Simulation summary

HSE06@PBE gives ZrGeO4 [I41/a] a calculated direct band gap of 6.112 eV.

PBE+D3(BJ) predicts that Bi on the Mo site (site 1 of 3) in Mo2SSe3 [No. 187] (1 in 12) has a substitution energy of 4.75 eV.

PBEsol+D3(BJ) gives the (100) surface of Cd2ZnS2Se [Imm2] (8.1 Å film) an electron affinity (EA) of 4.20 eV.

AM05 predicts that Se3S [Im-3m] (remark: doubtful: the cell and its end members may not have kept one structure) has a ΔE_mix vs. Pm-3m S and Pm-3m Se of 14.37 meV atom⁻¹.

PBE gives TiVO4 [No. 11] a largest atomic spin magnetic moment of 1.011 μB.

HSE06@PBE predicts that the (0001) surface of alpha-Al2O3 [R-3c] (8.8 Å film) has an electron affinity (EA) of 1.48 eV. Experiment gives Al2O3 (phase not stated) an electron affinity of 1.92 eV.

PBEsol predicts that Cd on the Ga site in In3GaN4 [No. 6] (1 in 4) has a calculated electronic gap between occupied and empty levels of 0.000 eV.

HSE06@PBE gives BaSeS3(001) [No. 11] (13.6 Å film) a calculated bandgap of 2.00 eV.